Simulation summary

According to LDA, La2RuAlO6 in P4/mmm has a density of states within about 0.2 eV of the Fermi level of 0.351 states/eV per atom.

According to PBE, an atomically thin sheet of NbSe2 has a density of states within about 0.2 eV of the Fermi level of 0.913 states/eV per atom.

According to r2SCAN+rVV10, PbTaS3Te in P3m1, No. 156 (pressurized to 0.5 GPa) has a density of states within about 0.2 eV of the Fermi level of 0.492 states/eV per atom.

At the PBE level, an atomically thin sheet of ZrTe2 shows a density of states within about 0.2 eV of the Fermi level of 0.293 states/eV per atom.

According to PBEsol, YH3 in Fm-3m, No. 225 has a density of states within about 0.2 eV of the Fermi level of 0.092 states/eV per atom.

At the AM05 level, IrCo3 in Pmm2, No. 25 shows a density of states within about 0.2 eV of the Fermi level of 1.152 states/eV per atom, a mean Fermi velocity of 2.688 10⁵ m/s, a spin polarisation near the Fermi level of -7.64 % and a largest spin moment on one atom of 1.710 μB.

According to PBE, Co3Al in P-6m2, No. 187 has a density of states within about 0.2 eV of the Fermi level of 0.790 states/eV per atom, a mean Fermi velocity of 2.943 10⁵ m/s, a spin polarisation near the Fermi level of -38.50 %, a largest spin moment on one atom of 1.652 μB, a Drude plasma energy (mean over directions) of 4.915 eV and a Drude plasma energy (in the basal plane) of 5.111 eV.

At the r²SCAN level, Pb5C3Ge2 in R3m (at 3 GPa) shows a density of states within about 0.2 eV of the Fermi level of 0.279 states/eV per atom.

According to PBE, a sheet of Pd2SeTe has a density of states within about 0.2 eV of the Fermi level of 1.024 states/eV per atom.

At the r2SCAN+D3(BJ) level, ReVSTe3 in P3m1, No. 156 (pressurized to 4 GPa) shows a density of states within about 0.2 eV of the Fermi level of 0.850 states/eV per atom.

At the SCAN level, AlCuIr in Fmmm, No. 69 (remark: doubtful: it relaxed to a cell whose proportions differ from the given one's by over 8%) shows a density of states within about 0.2 eV of the Fermi level of 0.372 states/eV per atom.

According to WC, NbAlAs2Cl2 in P2/m, No. 10 has a density of states within about 0.2 eV of the Fermi level of 0.480 states/eV per atom.

According to PBEsol, ordered PtGe0.5Si0.5 in Pmn2_1, No. 31 (-0.5% isotropic strain within the (010) plane) has a density of states within about 0.2 eV of the Fermi level of 0.235 states/eV per atom, an energy relative to the unstrained cell of 0.595 meV/atom and a mean in-plane stress, positive in tension of -1.165 GPa.

According to PBE, CuAl in R-3m, No. 166 has a density of states within about 0.2 eV of the Fermi level of 0.328 states/eV per atom and a mean Fermi velocity of 9.525 10⁵ m/s.

According to PBEsol, MoBiCrSb3 in Pm, No. 6 (+2.4% [100] uniaxial strain, lateral dimensions fixed) has a density of states within about 0.2 eV of the Fermi level of 0.804 states/eV per atom, a spin polarisation near the Fermi level of -16.03 %, a largest spin moment on one atom of 3.044 μB, an energy relative to the unstrained cell of 4.164 meV/atom and a uniaxial stress, positive in tension of 2.641 GPa.

According to AM05+SOC, simple cubic Ge in Pm-3m has a density of states within about 0.2 eV of the Fermi level of 0.464 states/eV per atom and a mean Fermi velocity of 14.14 10⁵ m/s.